Calculated properties

formula & space group & system & theory & remark & classical capture barrier from the configuration-coordinate curves (electron capture at charge +1) [eV] & Marcus capture barrier (electron capture at charge +1) [eV] \\
\hline
monoclinic HfO2 & P21/c & Mo on Hf's site, net spin 1 μB at charge +1 and 2 μB at charge 0 & HSE06 & such barriers missed their lab check, and real ones can be far lower & 0.99 & 1.09 \\